DFT results

Crystal & Symmetry & Theory & Computed band gap E$_g$ [eV] \\
\hline
In$_2$CrSe$_4$ & Imma, orthorhombic & HSE & 0.0 \\